Compound	Symmetry	System	Functional	Remark	Result
tetragonal Fe<sub>7</sub>Ir	P4/mmm, #123	Mn-for-Ir substitution (MnIr), 1 out of 4	DFT (PBEsol)	-	density of states within about 0.4 eV of the Fermi level 0.946 states/eV per atom; spin polarisation near the Fermi level 25.45 %; net spin moment of the cell 67.81 μB; largest spin moment on one atom 2.405 μB
hexagonal Zr<sub>2</sub>Co<sub>12</sub>P<sub>7</sub>	P-6, #174	Sc-for-Zr substitution (ScZr) (18-fold site), 1 out of 4	r²SCAN+rVV10	-	density of states within about 0.4 eV of the Fermi level 0.426 states/eV per atom; spin polarisation near the Fermi level 14.16 %; net spin moment of the cell 14.37 μB; largest spin moment on one atom 1.273 μB
monoclinic Ti<sub>5</sub>VC<sub>3</sub>N<sub>3</sub>	Pm, #6	neutral C vacancy (Vac<sub>C</sub>) (next to 5 Ti and 1 V), 24 atoms/cell	DFT (PBEsol)	-	density of states within about 0.4 eV of the Fermi level 0.417 states/eV per atom
Ti5MoCo4	P4/mmm	neutral Ti vacancy (site 1 of 3), 40-atom cell	hybrid DFT (HSE06)	-	density of states within about 0.4 eV of the Fermi level 0.623 states/eV per atom
rhombohedral Y<sub>8</sub>GeP<sub>3</sub>Te<sub>4</sub>	R-3m, #166	neutral interstitial Te (Te<sub>i</sub>), 32 atoms/cell	HSEsol	-	density of states within about 0.4 eV of the Fermi level 0.283 states/eV per atom
ScTe	P4/nmm	neutral Te-on-Sc antisite, 32-atom cell	hybrid DFT (HSE06)	-	density of states within about 0.4 eV of the Fermi level 0.483 states/eV per atom
hexagonal HfNbN<sub>2</sub>	P-6m2, #187	-	HSE12s	-	density of states within about 0.4 eV of the Fermi level 0.243 states/eV per atom
Sc8As3SeS4	R-3m	I substituting for S (site 1 of 2), 1 in 8	DFT (LDA)	-	density of states within about 0.4 eV of the Fermi level 0.490 states/eV per atom
tetragonal Zr<sub>4</sub>CoNi	I422, #97	neutral Co-on-Ni antisite defect (CoNi), 24 atoms/cell	N12	-	density of states within about 0.4 eV of the Fermi level 1.260 states/eV per atom
trigonal ZrPt<sub>2</sub>S<sub>2</sub>Se<sub>4</sub>	P3m1, #156	As-for-S substitution (AsS) (next to 3 Pt), 12.5% As doping	GFN1-xTB (tight binding)	doubtful: it relaxed to a cell whose proportions differ from the given one's by over 8%	density of states within about 0.4 eV of the Fermi level 0.701 states/eV per atom
rhombohedral Zr<sub>3</sub>O	R-3c, #167	Se-for-O substitution (SeO), 1 out of 8	DFT (PBEsol)	-	density of states within about 0.4 eV of the Fermi level 0.663 states/eV per atom
trigonal Y<sub>3</sub>AgAl<sub>3</sub>Ge<sub>2</sub>	P31m, #157	neutral Ge vacancy (VGe), 27 atoms/cell	DFT (LDA)	-	density of states within about 0.4 eV of the Fermi level 0.452 states/eV per atom
D024 TiPt<sub>3</sub>	-	-	LAK	-	density of states within about 0.4 eV of the Fermi level 0.466 states/eV per atom
orthorhombic La<sub>2</sub>Zn<sub>4</sub>Al<sub>3</sub>Si	C222, #21	Mg-for-Zn substitution (MgZn) (site 2 of 3), 1 out of 12	DFT (PBEsol)	-	density of states within about 0.4 eV of the Fermi level 0.296 states/eV per atom
tetragonal Ca<sub>4</sub>MgAg	P4/mmm, #123	Cd-for-Ag substitution (CdAg), 1 out of 4	mBEEF	-	density of states within about 0.4 eV of the Fermi level 0.849 states/eV per atom
orthorhombic BaCaCoNaN	Imma, #74	-	DFT (PBEsol)	-	density of states within about 0.4 eV of the Fermi level 0.565 states/eV per atom; shear modulus (Hill average) 27.22 GPa; Young's modulus (Hill average) 69.20 GPa; highest zone-centre vibration of the computed cell 744.6 cm⁻¹; Poisson's ratio (Hill average) 0.271; longitudinal speed of sound in a polycrystal 4.531 km/s
tetragonal RhNiCu<sub>6</sub>	P4/mmm, #123	-	DFT (r2SCAN)	-	density of states within about 0.4 eV of the Fermi level 0.744 states/eV per atom
La4InGa2	R-3m	Si substituting for In, 1 in 4	hybrid DFT (HSE06)	-	density of states within about 0.4 eV of the Fermi level 0.709 states/eV per atom
rhombohedral Co<sub>3</sub>Ga<sub>3</sub>Ge	R-3m, #166	neutral Ga-on-Co antisite defect (GaCo), 28 atoms/cell	r²SCAN+rVV10	-	density of states within about 0.4 eV of the Fermi level 0.428 states/eV per atom; spin polarisation near the Fermi level -6.48 %; net spin moment of the cell 6.724 μB; largest spin moment on one atom 0.733 μB
VNb2TaO8	P2/m	Fe substituting for Nb, 1 in 4	hybrid DFT (HSE06)	-	density of states within about 0.4 eV of the Fermi level 0.003 states/eV per atom; net spin moment of the cell 9 μB; largest spin moment on one atom 3.549 μB
CrB-type nickel monoboride	-	C-for-B substitution (CB), 12.5% C doping	vdW-DF	-	density of states within about 0.4 eV of the Fermi level 0.360 states/eV per atom
tetragonal HfRuGa<sub>5</sub>	P4/mmm, #123	Ti-for-Hf substitution (TiHf), 1 out of 4	hybrid DFT (HSE06)	-	density of states within about 0.4 eV of the Fermi level 0.289 states/eV per atom
RbVSe2	Fddd	-	DFT (LDA)	-	density of states within about 0.4 eV of the Fermi level 0.595 states/eV per atom; spin polarisation near the Fermi level -10.32 %; largest spin moment on one atom 0.569 μB
hexagonal Pd2Ge	P-62m	Ag substituting for Pd (11-fold site), 5.56% Ag	DFT (PBEsol)	-	density of states within about 0.4 eV of the Fermi level 0.199 states/eV per atom
tetragonal CuInSn<sub>2</sub>	P4/mmm, #123	Ga-for-In substitution (GaIn), 12.5% Ga doping	DFT (LDA)	doubtful: the k-mesh, or the interpolation on it, may be too coarse	density of states within about 0.4 eV of the Fermi level 0.387 states/eV per atom
tetragonal Y<sub>2</sub>InSn<sub>2</sub>	P4/mbm, #127	-	DFT (PBEsol)	-	density of states within about 0.4 eV of the Fermi level 0.485 states/eV per atom
AlB2-type VB2	P6/mmm	W substituting for V, 1 in 8	r²SCAN+SOC	-	density of states within about 0.4 eV of the Fermi level 0.371 states/eV per atom
orthorhombic Pt<sub>7</sub>Cu<sub>5</sub>	Pmm2, #25	-	r²SCAN+rVV10	-	density of states within about 0.4 eV of the Fermi level 0.716 states/eV per atom
Sr2Pd4Sn3As	P-4m2	neutral Sn-on-Pd antisite (site 1 of 3), 30-atom cell	r²SCAN+SOC	-	density of states within about 0.4 eV of the Fermi level 0.453 states/eV per atom
tetragonal MgY<sub>2</sub>AlN	P4/mmm, #123	C-for-N substitution (CN), 1 out of 8	DFT (r2SCAN)	-	density of states within about 0.4 eV of the Fermi level 0.239 states/eV per atom
orthorhombic YCu<sub>3</sub>Al<sub>2</sub>	Cmmm, #65	Lu-for-Y substitution (LuY), 1 out of 6	r²SCAN+SOC	-	density of states within about 0.4 eV of the Fermi level 0.370 states/eV per atom
triclinic TiNb<sub>2</sub>V<sub>3</sub>N<sub>6</sub>	P1, #1	-	hybrid DFT (HSE06)	-	density of states within about 0.4 eV of the Fermi level 0.351 states/eV per atom